Simulation summary

Compound & Case & Method & Remark & Zero-point correction to the activation barrier (from the start of the path) [eV] & ZPE correction to the TS energy (relative to separated reactants) [eV] \\
\hline
α-cristobalite SiO2(101) at a hydroxyl coverage of 4.9 nm⁻² (one OH per silanol Si) & reaction O-Ta(NMe2)4* + N2H4 → O-Ta(NMe2)3(NHNH2)* + HNMe2 (co-reactant's ligand exchange; following O-H* + Ta(NMe2)5 → O-Ta(NMe2)4* + HNMe2; the grafted Ta is bonded to one O of the surface), in-plane supercell area of 1.63 nm² & r2SCAN+rVV10 & the saddle covers only a later part of the step & -0.08 & 0.00 \\